| crystal | symmetry | case | functional | remark | result |
|---|---|---|---|---|---|
| Co3InSn2 | P4mm | - | SCAN+rVV10 | - | theoretical band gap Eg 0.00 eV |
| MgZn5Se2Te4 | P3m1 | +1.5% [1-100] uniaxial strain | PBEsol | - | volume 27.1 Å³/atom |
| ZnSc2Se4 | R3m | on the lattice of ZnIn2Se4 | r2SCAN+D3(BJ) | - | average nearest-neighbor distance ⟨dNN⟩ 2.551 Å; average Sc-site bond length (first coordination sphere) 2.670 Å |
| Fe3Cu4 | R3 | fixed Fe3Ni4 cell | PBEsol | - | net spin moment 0.96 μB/atom |
| Ca2LiZn3Al4 | P-4m2 | - | r2SCAN | - | volume 19.6 Å³/atom |
| CsRbF4 | I41/amd | - | PET-MAD-S 1.6 (machine-learned potential) | - | modulus of rigidity (Hill average) 9.62 GPa; aggregate Young's modulus Y (VRH) 24.18 GPa; highest phonon frequency at q = 0 for the cell used in the calculation 423.2 cm⁻¹; ΔE relative to the Cmmm configuration -7.073 meV/atom; Poisson's ratio (Voigt–Reuss–Hill average) 0.258; polycrystalline longitudinal sound velocity 2.721 km/s |
| wolframite-type NiMoO4 | - | spin-parallel state | TASK | - | net spin moment 0.33 μB/atom |
| CaCu4P2 | P42/mnm | - | TPSS | doubtful: it includes the strain energy of another functional's geometry | E_form -0.44 eV atom⁻¹ |
| Fe5Co2Ni | R3m | - | PBEsol | without LO-TO splitting | highest phonon wavenumber at q = 0 (without LO–TO splitting) 289 cm⁻¹ |
| Hf2Zr2Al3 | P6/mmm | +1% biaxial strain in the (0001) plane | MACE-MPA-0 (machine-learned potential) | - | volume 19.6 Å³/atom |
| Co2Pt2Ni3 | Cmmm | - | PBEsol | - | net spin moment 0.89 μB/atom |
| MnNiSn | P63/mmc | fixed MnNiGe cell | HISS | - | theoretical band gap Eg 0.00 eV |